First-principles data

1. Mg3TiO4 (100) surface in #221: RPBE adsorption energy of Cl by RPBE -2.59 eV
2. Co2TiSi (110) surface in #225: RPBE adsorption energy of Cl by RPBE -1.778 eV
3. Mg3AuGa3 (11-4) surface in #12, slab: large: RPBE adsorption energy of Cl by RPBE -1.31 eV
4. ZrTiZn2 in P4/mmm, (001) surface: RPBE adsorption energy of Cl by RPBE -2.74 eV
5. CaAl2Si2 (10-11) surface in #164: RPBE adsorption energy of Cl by RPBE -1.282 eV
6. CaNi2Ge2 in I4/mmm, (001) surface, slab: large: RPBE adsorption energy of Cl by RPBE -2.49 eV, adsorption energy of OH by RPBE -1.40 eV, adsorption energy of Cl less that of OH by RPBE -1.09 eV
7. Ag3AsS4 (100) surface in #215: RPBE (remark: relaxed again to a volume 8% larger than its try's) adsorption energy of Cl by RPBE 0.69 eV
8. YCu2Al5 (103) surface in #71: RPBE adsorption energy of Cl by RPBE -1.387 eV
9. Li3Mg4Al2 (11-20) surface in #164: RPBE adsorption energy of Cl by RPBE -2.11 eV
10. ThCr2Si2-type ScCo2Si2 (103) surface, slab: large: RPBE adsorption energy of Cl by RPBE -1.43 eV, adsorption energy of OH by RPBE -1.18 eV, adsorption energy of Cl less that of OH by RPBE -0.251 eV
11. antiperovskite Ti3AlN (100) surface: RPBE adsorption energy of Cl by RPBE -2.081 eV
12. Y2Zn17 in R-3m, (11-20) surface, slab: large: RPBE (remark: relaxed again to a volume 8% larger than its try's) adsorption energy of Cl by RPBE -2.08 eV, adsorption energy of OH by RPBE -1.50 eV, adsorption energy of Cl less that of OH by RPBE -0.574 eV
13. Ti2CrRh (110) surface in #123, slab: large: RPBE adsorption energy of Cl by RPBE -2.29 eV, adsorption energy of OH by RPBE -1.97 eV, adsorption energy of Cl less that of OH by RPBE -0.323 eV
14. Ti6GaGe in P-6m2: RPBE adsorption energy of Cl by RPBE -2.57 eV, adsorption energy of Cl less that of OH by RPBE -0.167 eV
15. B2 TiCo (110) surface in #221: RPBE adsorption energy of Cl by RPBE -1.935 eV
16. Co5Ir2 (31-1) surface in #12: RPBE adsorption energy of Cl by RPBE -0.895 eV
17. spinel MnV2O4 (100) surface: RPBE adsorption energy of Cl by RPBE -1.52 eV
18. LiMg3Zn (11-20) surface in #160: RPBE adsorption energy of Cl by RPBE -1.941 eV
19. 413 MAX phase AlTi4N3 (10-10) surface: RPBE adsorption energy of Cl by RPBE -1.818 eV
20. CsCl-type IrAl (110) surface: RPBE adsorption energy of Cl by RPBE -0.606 eV
21. FeB-type ThSi: RPBE (remark: −1.88 eV on another face) adsorption energy of Cl by RPBE -2.44 eV
22. NaCl-type LaSb (100) surface, slab: large: RPBE adsorption energy of Cl by RPBE -0.74 eV, adsorption energy of F by RPBE -0.87 eV, adsorption energy of Cl less that of F by RPBE 0.12 eV
23. NdCoSi2 in #63: RPBE (remark: −2.33 eV and −2.04 eV on other faces) adsorption energy of Cl by RPBE -1.52 eV
24. La3Pd4Zn4 in #71: RPBE (remark: −2.38 eV on another face) adsorption energy of Cl by RPBE -2.15 eV